Calculated properties

[r2SCAN+rVV10] tetragonal CoSe [P4/nmm]: largest atomic moment = 1.62 μB, magnetisation = 0.00 T, size of the spin polarisation at Fermi level = 0.00 %, lead of parallel spins over the best other order = -55 meV per magnetic atom
[r²SCAN] Cu4MgO3 [Immm]: largest atomic moment = 0.27 μB, magnetisation = 0.00 T, size of the spin polarisation at Fermi level = 0.00 %, lead of parallel spins over the best other order = -7 meV per magnetic atom
[r2SCAN+U] Al₂V₃SiO₈ [Amm2]: largest atomic moment = 2.15 μB, magnetisation = 0.00 T, lead of parallel spins over the best other order = -305 meV per magnetic atom
[r²SCAN] Ca2Fe2As3P [Pm]: largest atomic moment = 2.70 μB, magnetisation = 0.00 T, size of the spin polarisation at Fermi level = 0.00 %